DFT results

1. decomposition of SiI3N(CH3)2* to SiI2N(CH3)2* and I* on the Sc/Si-terminated (010) surface of ScSi indexed with c < a < b: RPBE//rev-vdW-DF2 (remark: it probably has a faster way to split; no saddle, as the path falls straight to the products; a reactant or product has no intact minimum) top of the proposed energy profile, with the gas-phase reactant as the zero of energy -0.15 eV
2. the reaction AlH3(N(CH3)3)* → AlH2(N(CH3)3)* + H* on Al-terminated γ-TiAl(110) precovered with 6.6 I per nm², 1.37 nm² cell: RPBE//rev-vdW-DF2 (remark: the surface itself rearranges; the layer rearranges into a higher form than its reference, and a lower one may exist; may include a further rebuilding of the surface; any barrier to entering the layer is left out; no saddle was found on the path; the top lies below the separated reactants or products) top of the proposed energy profile, with the gas-phase reactant as the zero of energy 0.46 eV
3. splitting of surface-bound SiH4 into adsorbed SiH3 and one hydrogen adatom on the silicon-terminated (10-12) face of NbSi2 precovered with 9.1 chlorine atoms per square nanometer, supercell area of 1.53 nm²: optB88-vdW//rev-vdW-DF2 (remark: the same calculation in rev-vdW-DF2 missed its lab check on clean surfaces' barriers; the layer has a lower arrangement that the search missed; the surface itself rearranges; the layer rearranges into a higher form than its reference, and a lower one may exist; the search may have missed a lower arrangement of the layer; may include a further rebuilding of the surface; the barrier may be far too high, as the top wasn't joined to the reactant; any barrier to entering the layer is left out; no saddle, as the path falls straight to the products) top of the proposed energy profile, with the gas-phase reactant as the zero of energy 0.40 eV
4. SiH3N(CH3)2* → N(CH3)2* + SiH3* on acac-precovered (1.9 nm⁻²) Ni/Si-terminated NiSi(111), 1.54 nm² cell, acac: acetylacetonate: optB88-vdW//rev-vdW-DF2 (remark: the same calculation in rev-vdW-DF2 missed its lab check on clean surfaces' barriers; no saddle, and the path may rise further) top of the proposed energy profile, with the gas-phase reactant as the zero of energy -0.15 eV
5. dissociation of adsorbed N2O into adsorbed NO and N on N(CH3)2-precovered Mo(110) (4.5 N(CH3)2 per nm²), supercell area of 1.12 nm²: rev-vdW-DF2 (remark: this method missed its lab check on clean surfaces' barriers; the layer rearranges into a higher form than its reference, and a lower one may exist; any barrier to entering the layer is left out; no saddle, as the path falls straight to the products) top of the proposed energy profile, with the gas-phase reactant as the zero of energy -2.03 eV
6. reaction Rh(C2H4)2(acac)* → Rh(C2H4)(acac)* + C2H4* on Rh(111) precovered with 7.6 CO per nm², 1.57 nm² cell, acac: acetylacetonate: rev-vdW-DF2 (remark: this method missed its lab check on clean surfaces' barriers; the barrier may be far too high, as the path may not begin at the reactant's lowest pose; a lower path may have been missed; any barrier to entering the layer is left out; no saddle was found on the path) top of the proposed energy profile, with the gas-phase reactant as the zero of energy -1.02 eV